Calculations on the OH(a) → H(a) + O(a) dissociation step on the Al-terminated Ni2Al3(10-11) facet with harmonic transition-state theory on r2SCAN+rVV10//rev-vdW-DF2 (remark: the same calculation in rev-vdW-DF2 missed its lab check on barriers) yield a 200 °C forward rate constant, log10(k/s⁻¹) of 5.4, a 300 °C forward rate constant, log10(k/s⁻¹) of 6.7, a 400 °C forward rate constant, log10(k/s⁻¹) of 7.6 and a log10 of the reverse rate coefficient in s⁻¹ per surface site at 300 °C, for unit coverages of the reacting species of -1.3. With harmonic transition-state theory on RPBE//rev-vdW-DF2, we obtain for the reaction AlH3(N(CH3)3)* → AlH3* + N(CH3)3* on Al-terminated RuAl(100) precovered with 5.6 Cl per nm² (1.07 nm² cell) (remark: the search may have missed a lower arrangement of the layer; no saddle, and the path may rise further; may be too fast, as any rise to the separated fragments isn't counted) a 200 °C forward rate constant, log10(k/s⁻¹) of 5.7, a 300 °C forward rate constant, log10(k/s⁻¹) of 7.2, a 400 °C forward rate constant, log10(k/s⁻¹) of 8.2 and a decadic logarithm of the reactive sticking coefficient at 300 °C in the absence of blocking by the layer of 0.0. With harmonic transition-state theory on rev-vdW-DF2, we obtain for the reaction AlH(Cp)* → Al(Cp)* + H* on Al-terminated NiAl(100) (remark: this method missed its lab check on barriers; an adsorbate's ring lies on the surface, and has nearly left its metal) a 200 °C forward rate constant, log10(k/s⁻¹) of 7.2, a 300 °C forward rate constant, log10(k/s⁻¹) of 8.3, a 400 °C forward rate constant, log10(k/s⁻¹) of 9.1 and a log10 of the reverse rate coefficient in s⁻¹ per surface site at 300 °C, for unit coverages of the reacting species of 8.2. Calculations on the reaction Rh(CH2CHCH2)(CO)2* → Rh(CH2CHCH)(CO)2* + H* on Rh(211) precovered with 7.5 O per nm² (1.07 nm² cell) with harmonic transition-state theory on RPBE//rev-vdW-DF2 (remark: the layer rearranges into a higher form than its reference, and a lower one may exist; may be too fast, as any rise to the separated fragments isn't counted) yield a 200 °C forward rate constant, log10(k/s⁻¹) of 7.0, a 300 °C forward rate constant, log10(k/s⁻¹) of 8.0, a 400 °C forward rate constant, log10(k/s⁻¹) of 8.8 and a decadic logarithm of the reactive sticking coefficient at 300 °C in the absence of blocking by the layer of -10.3. With harmonic transition-state theory on optB88-vdW//rev-vdW-DF2, we obtain for the reaction Al(N(CH3)2)3* → Al(N(CH3)2)2* + N(CH3)2* on Al-terminated θ-CuAl2(001) precovered with 6.6 I per nm² (cell cross-section 1.83 nm^2) (remark: the same calculation in rev-vdW-DF2 missed its lab check on clean surfaces' barriers; the surface itself rearranges; only an estimate, as no saddle converged; may be too fast, as any rise to the separated fragments isn't counted; further bonds break past the saddle) a 200 °C forward rate constant, log10(k/s⁻¹) of -28.1, a 300 °C forward rate constant, log10(k/s⁻¹) of -20.8, a 400 °C forward rate constant, log10(k/s⁻¹) of -15.6 and a decadic logarithm of the reactive sticking coefficient at 300 °C in the absence of blocking by the layer of -29.7. With harmonic transition-state theory on optB88-vdW//rev-vdW-DF2, we obtain for the reaction TiI4* → TiI3* + I* on Al-terminated Al3Ti(110) precovered with 3.6 CH3CH(CH2)CH3 per nm² (1.4 nm² cell) (remark: the same calculation in rev-vdW-DF2 missed its lab check on clean surfaces' barriers; it may split as it lands; may be too fast, as any rise to the separated fragments isn't counted) a 200 °C forward rate constant, log10(k/s⁻¹) of 2.3, a 300 °C forward rate constant, log10(k/s⁻¹) of 4.1 and a 400 °C forward rate constant, log10(k/s⁻¹) of 5.3. Calculations on the reaction Pt(acac)2* + O* → Pt(acac)* + CH3C(O)2CHC(CH3)O* on Pt(111) (acac: acetylacetonate) with harmonic transition-state theory on r2SCAN+rVV10//rev-vdW-DF2 (remark: the same calculation in rev-vdW-DF2 missed its lab check on barriers; the saddle is only one stage's, and another may be higher; DFT didn't follow the whole path) yield a log10 of the site-normalized forward rate constant in s⁻¹ at unit coverages, 200 °C of -6.2, a log10 of the site-normalized forward rate constant in s⁻¹ at unit coverages, 300 °C of -3.1, a log10 of the site-normalized forward rate constant in s⁻¹ at unit coverages, 400 °C of -0.9 and a log10 of the reverse rate coefficient in s⁻¹ per surface site at 300 °C, for unit coverages of the reacting species of 3.2. With harmonic transition-state theory on rev-vdW-DF2, we obtain for the reaction Sc(Me-amd)3* → Sc(Me-amd)2* + Me-amd* on Al/Sc-terminated Al3Sc(111) precovered with 10.3 Sc per nm² (2.03 nm² cell, Me-amd: N,N'-dimethylacetamidinate) (remark: this method missed its lab check on clean surfaces' barriers; the surface itself rearranges; the program warned about an electronic state; may be too fast, as any rise to the separated fragments isn't counted) a 200 °C forward rate constant, log10(k/s⁻¹) of 10.4, a 300 °C forward rate constant, log10(k/s⁻¹) of 10.8, a 400 °C forward rate constant, log10(k/s⁻¹) of 11.2 and a log10 of the reactive sticking coefficient at 300 °C of 0.0. With harmonic transition-state theory on optB88-vdW//rev-vdW-DF2, we obtain for the reaction CuI* + H* → Cu* + HI* on Al/Cu-terminated η2-CuAl(001) (axes b < c < a) (remark: the same calculation in rev-vdW-DF2 missed its lab check on barriers; no saddle, and the path may rise further) a log10 of the site-normalized forward rate constant in s⁻¹ at unit coverages, 200 °C of -9.3, a log10 of the site-normalized forward rate constant in s⁻¹ at unit coverages, 300 °C of -5.4, a log10 of the site-normalized forward rate constant in s⁻¹ at unit coverages, 400 °C of -2.6 and a log10 of the reverse rate coefficient in s⁻¹ per surface site at 300 °C, for unit coverages of the reacting species of 12.2. With harmonic transition-state theory on r2SCAN+rVV10//rev-vdW-DF2, we obtain for the reaction Zr(cyclo[CCHCHCHCH])(N(CH3)2)3* → Zr(N(CH3)2)3* + cyclo[CCHCHCHCH]* on Al-terminated D023-ZrAl3(110) (remark: the same calculation in rev-vdW-DF2 missed its lab check on barriers) a 200 °C forward rate constant, log10(k/s⁻¹) of 4.3, a 300 °C forward rate constant, log10(k/s⁻¹) of 5.7, a 400 °C forward rate constant, log10(k/s⁻¹) of 6.7 and a log10 of the reverse rate coefficient in s⁻¹ per surface site at 300 °C, for unit coverages of the reacting species of 5.6. Calculations on the reaction Ru(chd)(CO)3* → Ru(CO)3* + chd* on Ru(10-15) precovered with 5.9 NH per nm² (1.69 nm² cell, chd: 1,3-cyclohexadiene) with harmonic transition-state theory on optB88-vdW//rev-vdW-DF2 (remark: the same calculation in rev-vdW-DF2 missed its lab check on clean surfaces' barriers; the layer rearranges into a higher form than its reference, and a lower one may exist; an adsorbed state may be short-lived; the search may have missed a lower arrangement of the layer; DFT didn't follow the whole path; may be too fast, as any rise to the separated fragments isn't counted) yield a 200 °C forward rate constant, log10(k/s⁻¹) of -2.1, a 300 °C forward rate constant, log10(k/s⁻¹) of 0.5 and a 400 °C forward rate constant, log10(k/s⁻¹) of 2.4. Calculations on the reaction HCOOH* → HCO* + OH* on Mo(110) precovered with 2.3 (EtCp) per nm² (1.75 nm² cell) with harmonic transition-state theory on RPBE//rev-vdW-DF2 yield a 200 °C forward rate constant, log10(k/s⁻¹) of 3.1, a 300 °C forward rate constant, log10(k/s⁻¹) of 4.9, a 400 °C forward rate constant, log10(k/s⁻¹) of 6.1 and a log10 of the reverse rate coefficient in s⁻¹ per surface site at 300 °C, for unit coverages of the reacting species of -2.3. Calculations on the reaction Ni(cyclo[CCHCHCHCH])(Cp)* → Ni(Cp)* + cyclo[CCHCHCHCH]* on Ni/Si-terminated NiSi(010) (axes b < a < c) with harmonic transition-state theory on r2SCAN+rVV10//rev-vdW-DF2 (remark: the same calculation in rev-vdW-DF2 missed its lab check on barriers; an adsorbate's ring lies on the surface, and has nearly left its metal; the surface itself rearranges; the barrier may be far too high, as the path may not begin at the reactant's lowest pose) yield a 200 °C forward rate constant, log10(k/s⁻¹) of 8.5, a 300 °C forward rate constant, log10(k/s⁻¹) of 9.4 and a 400 °C forward rate constant, log10(k/s⁻¹) of 10.0. With harmonic transition-state theory on rev-vdW-DF2, we obtain for the surface reaction SiFI_ads → SiI_ads + F_ads on tetragonal MoSi2(110) terminated by both Mo and Si atoms (remark: this method missed its lab check on barriers; only an estimate, as no saddle converged) a 200 °C forward rate constant, log10(k/s⁻¹) of 2.3, a 300 °C forward rate constant, log10(k/s⁻¹) of 4.1, a 400 °C forward rate constant, log10(k/s⁻¹) of 5.4 and a log10 of the reverse rate coefficient in s⁻¹ per surface site at 300 °C, for unit coverages of the reacting species of 6.2. With harmonic transition-state theory on r2SCAN+rVV10//rev-vdW-DF2, we obtain for H2* → 2 H* on the Si-terminated (110) surface of Mo5Si3 (remark: the same calculation in rev-vdW-DF2 missed its lab check on barriers; the path may rise further; probably too high; only an estimate, as no saddle converged) a 200 °C forward rate constant, log10(k/s⁻¹) of 11.1, a 300 °C forward rate constant, log10(k/s⁻¹) of 11.3, a 400 °C forward rate constant, log10(k/s⁻¹) of 11.4, a log10 of the reverse rate coefficient in s⁻¹ per surface site at 300 °C, for unit coverages of the reacting species of 4.7 and a log10 of the reactive sticking coefficient at 300 °C of -0.4. With harmonic transition-state theory on RPBE//rev-vdW-DF2, we obtain for the reaction CH3NH* → CH3* + NH* on Si-terminated HfSi(210) (axes b < c < a) a 200 °C forward rate constant, log10(k/s⁻¹) of -1.3, a 300 °C forward rate constant, log10(k/s⁻¹) of 1.3, a 400 °C forward rate constant, log10(k/s⁻¹) of 3.2 and a log10 of the reverse rate coefficient in s⁻¹ per surface site at 300 °C, for unit coverages of the reacting species of -3.5.